Computed values

Task: estimate the DFT (r2SCAN) result for solute Y atoms in tantalum disilicide (P6222, No. 180) (chemical-potential range limited by precipitation of the pure elements or by vacancies forming spontaneously, without other compounds as competing phases) (remark: this method missed its lab check; this route is in doubt).
Answer: activation energy for Ta-vacancy-mediated diffusion at equilibrium under Ta-rich conditions, referenced to the most stable site 9.04 eV and activation energy for Ta-vacancy-mediated diffusion at equilibrium under Si-rich conditions, referenced to the most stable site 7.66 eV

Task: estimate the optB86b-vdW on r2SCAN geometries result for solute Bi atoms in tantalum carbide (Fm-3m, No. 225) (chemical-potential range limited by precipitation of the pure elements or by vacancies forming spontaneously, without other compounds as competing phases) (remark: the same calculation in r2SCAN missed its lab check; this route is in doubt).
Answer: activation energy for Ta-vacancy-mediated diffusion at equilibrium under Ta-rich conditions, referenced to the most stable site 7.96 eV and activation energy for Ta-vacancy-mediated diffusion at equilibrium under C-rich conditions, referenced to the most stable site 7.36 eV